Calculated properties

1. intermetallic Hf2NiRh in No. 123: DFT (PBEsol) lowest Γ-point phonon frequency excluding acoustic modes (imaginary reported as negative) 79.95 cm-1
2. Fr2KGaCl6 (francium potassium gallium chloride) in No. 225: PET-MAD-S 1.6 (machine-learned potential) lowest Γ-point phonon frequency excluding acoustic modes (imaginary reported as negative) 37.58 cm-1
3. ScIn2AlN4 (scandium indium aluminum nitride) in No. 139: MACE-MPA-0 (machine-learned potential) lowest Γ-point phonon frequency excluding acoustic modes (imaginary reported as negative) -250.3 cm-1
4. Hf4V2Ge5 in Ibam: PET-OMat-S (machine-learned potential) lowest Γ-point phonon frequency excluding acoustic modes (imaginary reported as negative) 63.67 cm-1
5. GaBN2 in Pmma: rev-vdW-DF2 lowest Γ-point phonon frequency excluding acoustic modes (imaginary reported as negative) -44.62 cm-1
6. InGa3NSb3 in P3m1: SevenNet-0 (machine-learned potential) lowest Γ-point phonon frequency excluding acoustic modes (imaginary reported as negative) -180.8 cm-1
7. intermetallic MgTaPt6 in No. 123: DFT (PBEsol) lowest Γ-point phonon frequency excluding acoustic modes (imaginary reported as negative) 94.97 cm-1
8. Bi4S2SeTe3 in Imm2: MACE-MPA-0 (machine-learned potential) lowest Γ-point phonon frequency excluding acoustic modes (imaginary reported as negative) -79.79 cm-1